Calculated properties

r2SCAN+rVV10//rev-vdW-DF2 gives the elementary step SiCl3I* → SiCl2I* + Cl* on the Si-terminated (210) surface of TiSi (cell with b < c < a) (remark: the same calculation in rev-vdW-DF2 missed its lab check; DFT didn't follow the whole path) an Ea from the adsorbed reactant of 0.34 eV and a transition-state energy referenced to the vapor-phase reactant of -0.49 eV. RPBE//rev-vdW-DF2 gives SiHF* dissociation to SiH* + F* over the hexagonal MoSi2(10-11) surface with Si termination an Ea from the adsorbed reactant of 0.41 eV. RPBE//rev-vdW-DF2 gives the reaction SiH2OC(CH3)(CHC(CH3)(O))* → SiHOC(CH3)(CHC(CH3)(O))* + H* on Si-terminated IrSi(011) (axes b < a < c) an Ea from the adsorbed reactant of 0.14 eV. r2SCAN+rVV10//rev-vdW-DF2 gives the reaction Ni(CH2CHCH)* → Ni* + CH2CHCH* on Al/Ni-terminated NiAl(110) (remark: the same calculation in rev-vdW-DF2 missed its lab check) an Ea from the adsorbed reactant of 1.04 eV.